Computed values

crystal	space group	method	remark	heat of formation [eV atom⁻¹]
trigonal Au3Ag6Sn2Bi	P3m1	HSE06	-	0.02
Sr2MgPBi	P4/mmm	HSE06	doubtful: it includes the strain energy of another functional's geometry	-0.86
BiNbO4	Cmc21	r2SCAN+rVV10	doubtful: it includes the strain energy of another functional's geometry	-2.38
rhombohedral SrCaIrRh3	R3m	r2SCAN	-	-0.37